| crystal | symmetry | system | theory | remark | lowest resonant phonon-scattering frequency (sharp or broad, from the scattering phase shifts) [THz] |
|---|---|---|---|---|---|
| carbon | Fd$\bar{3}$m, no. 227 | Nb$_\text{C}$ defect, charge +1, Nb relaxed off the site | HSE06 (partly with r²SCAN force constants) + T-matrix | not checked against measurements; from a small supercell, whose images affect the defect strongly | 7.2 |
| alpha-aluminum oxide | R$\bar{3}$c, no. 167 | Na$_\text{i}$ defect, charge +1 | HSE06 (partly with r²SCAN force constants) + T-matrix | not checked against measurements; the defect's scattering is probably a little low; a charged defect's resonance can depend on the cell's size | 7.6 |
| monoclinic gallium(III) oxide | - | N$_\text{O}$ defect, threefold (two tetrahedral Ga neighbors) O site, charge +1, N relaxed off the site | HSE06 (partly with r²SCAN force constants) + T-matrix | not checked against measurements; the defect's scattering is probably a little low; a charged defect's resonance can depend on the cell's size | 4.2 |
| argutite (germania) | - | Si$_\text{Ge}$ defect, neutral | PBEsol (partly with r²SCAN force constants) + T-matrix | not checked against measurements | 5.9 |
| indium gallium zinc oxide | R3m, no. 160 | Fe$_\text{Zn}$ defect, ordered model, charge +2, 4 unpaired electrons | PBEsol (partly with r²SCAN force constants) + T-matrix | not checked against measurements; the defect's scattering is probably a little low; a charged defect's resonance can depend on the cell's size; leaves out scattering by the defect's spin or reorientation; the real, disordered material conducts heat much less well | 2.0 |
| diamond cubic silicon | Fd$\bar{3}$m, no. 227 | O$_\text{Si}$ defect, charge -1, 1 unpaired electron, O relaxed off the site, like an interstitial beside a vacancy | HSE06 (partly with r²SCAN force constants) + T-matrix | not checked against measurements; leaves out scattering by the defect's spin or reorientation; from a small supercell, whose images affect the defect strongly | 2.9 |
| zincblende indium(III) phosphide | - | H$_\text{P}$ defect, charge +2, H relaxed off the site | HSE06 (partly with r²SCAN force constants) + T-matrix | not checked against measurements; the defect's scattering is probably a little low; a charged defect's resonance can depend on the cell's size | 1.3 |
| B1 magnesia | - | Ca$_\text{Mg}$ defect, neutral | PBEsol (partly with r²SCAN force constants) + T-matrix | not checked against measurements | 11 |
| 4H-SiC | P63mc | Mo on C's site, 4H polytype, hexagonal (h) C site, charge +2, Mo relaxed off the site, like an interstitial beside a vacancy | PBEsol (partly with r²SCAN force constants) + T-matrix | not checked against measurements; the defect's scattering is probably a little low; a charged defect's resonance can depend on the cell's size; from a small supercell, whose images affect the defect strongly | 3.1 |
| monoclinic HfO2 | P21/c | As on O's site, threefold O site, charge -1, As relaxed off the site | r²SCAN + T-matrix | not checked against measurements; the defect's scattering is probably a little low; a charged defect's resonance can depend on the cell's size; the host's anharmonic force constants fit less well than usual | 2.2 |
| bixbyite indium(III) oxide | - | Li$_\text{In}$ defect, C2-symmetric In site, charge +1, 1 unpaired electron | r²SCAN + T-matrix | not checked against measurements; the defect's scattering is probably a little low; a charged defect's resonance can depend on the cell's size; leaves out scattering by the defect's spin or reorientation; rough, as an atom is too loosely held to be harmonic | 3.8 |
| cassiterite (stannic oxide) | - | Al$_\text{Sn}$ defect, neutral, 1 unpaired electron | HSE06 (partly with r²SCAN force constants) + T-matrix | not checked against measurements; leaves out scattering by the defect's spin or reorientation | 4.2 |
| cubic BAs | F-43m | interstitial Ni, neutral | r²SCAN + T-matrix | not checked against measurements; rough, as an atom is too loosely held to be harmonic | 1.6 |
| beta-silicon nitride | - | C$_\text{i}$ defect, charge -2 | HSE06 (partly with r²SCAN force constants) + T-matrix | not checked against measurements; the defect's scattering is probably a little low; a charged defect's resonance can depend on the cell's size; this method makes the pure crystal's conductivity far too high | 5.2 |
| α-gallium(III) nitride | - | Hg$_\text{Ga}$ defect, charge -1 | PBEsol (partly with r²SCAN force constants) + T-matrix | not checked against measurements; the defect's scattering is probably a little low; a charged defect's resonance can depend on the cell's size; from a small supercell, whose images affect the defect strongly | 2.0 |
| wurtzite aluminum nitride | - | Fe$_\text{i}$ defect, charge +1, 3 unpaired electrons | HSE06 (partly with r²SCAN force constants) + T-matrix | not checked against measurements; the defect's scattering is probably a little low; a charged defect's resonance can depend on the cell's size; leaves out scattering by the defect's spin or reorientation | 5.1 |